First-principles data

Crystal & Case & Theory & Remark & Zero-point correction to the energy of the molecule beside the bond before it reacts (relative to the free gas and the empty glass) [eV] & Zero-point correction to the reaction energy (from the free gas and the empty glass) [eV] \\
\hline
amorphous-phase GeSe2 & reaction Ge-Se + HBr → Ge-Br + H-Se of one molecule with one Ge-Se bond, at one 2.51 Å bond picked as typical, with the attacked Ge bonded to 3 Se and 1 Ge, and the leaving Se to 3 Ge at angles of 105° and 111° to the bond & r2SCAN+rVV10 & a learned potential made the glass & 0.03 & 0.05 \\